DFT results

SnCdCu$_{2}$Te$_{2}$S$_{2}$ (No. 42) by HSE06 + SOC => undoped Seebeck coefficient (300 K) -442 μV/K, undoped Seebeck coefficient (600 K) -237 μV/K, undoped Seebeck coefficient (900 K) -162 μV/K
Ba3ZnNb2O9 (P-3m1), F on O's site, site 6i at 0.17 0.83 0.68, in the growth that favours it most by r2SCAN with HSE06 band edges (remark: further charges may be stable) => formation energy with Fermi level at valence band top (charge 0) 1.05 eV
TiPdCd (P4/nmm) by DFT (r2SCAN) => electrons outside the atoms per formula unit 0.06
3R-molybdenum diselenide, Br$_{Se}$ defect, Wyckoff position 3a (0, 0, 0.42) by hybrid DFT (HSE06) => transition level above valence band (+1/0) 1.10 eV, transition level below conduction band (+1/0) 0.31 eV
SnInTe (No. 166) by r2SCAN+rVV10 => rms displacement along one axis at 298 K (Sn) 0.146 Å, rms displacement along one axis at 298 K (Te) 0.134 Å
magnesium chromate (No. 63), Tb$_{Mg}$ defect, in equilibrium with the competing phases the host would decompose into by r2SCAN with HSE06 band edges (remark: further charges may be stable) => formation energy with Fermi level in mid gap 0.17 eV
NiCo$_{2}$Mo (No. 139) by DFT (r2SCAN) => universal anisotropy index 4.7
tetragonal Os₂EuP₂ (I4/mmm) by r2SCAN+U => Curie temperature 32 K, mean field temperature 38 K, Curie Weiss temperature 38 K, magnon bandwidth 3.5 meV, spin wave stiffness 14 meV Å², exchange stiffness 0.43 pJ/m
SrIrAl (P4/nmm) by DFT (r2SCAN) => field gradient Vzz (Ir) -2.42 ×10²¹ V/m², field gradient's asymmetry (Ir) 0.00
Au$_{2}$AgZr (No. 59), 197Au Mössbauer effect by DFT (r2SCAN) => quadrupole splitting (Au) 0.75 mm/s, field gradient Vzz (Au) 7.00 ×10²¹ V/m², field gradient's asymmetry (Au) 0.30
MnMg$_{14}$SrO$_{16}$ (No. 47) by DFT (r2SCAN) => magnon bandwidth 18 meV, fastest magnon speed 12 km/s
Tl2HgCl3F (Immm) by r2SCAN+rVV10 => field gradient Vzz (Hg) -6.37 ×10²¹ V/m², field gradient's asymmetry (Hg) 0.44, quadrupole coupling size (Hg) 59.6 MHz, highest NQR line (Hg) 30.7 MHz